Simulation summary

* underdense amorphous InGaZnO4 of density 5.24 g/cm³, In atom (bonded to 5 O at 2.07 to 2.24 Å), undefected host, quenched structure no. 7: r²SCAN (remark: such values missed their lab check, which had only other elements; a learned potential made the glass) C_Q(¹¹⁵In) 203 MHz, quadrupolar asymmetry parameter ηQ 0.76